OFR2 predicts that GeSc<sub>2</sub>STe<sub>3</sub> (space group R3m) (+0.5% biaxial strain in the (0001) plane) has a DOS within ~0.2 eV of E<sub>F</sub> of 0.259 states/eV per atom.
rVV10 gives N3SO2F (space group Cc) (at 0.5 GPa) (remark: without LO-TO splitting) an ω<sub>max</sub>(Γ) of 2167 cm⁻¹.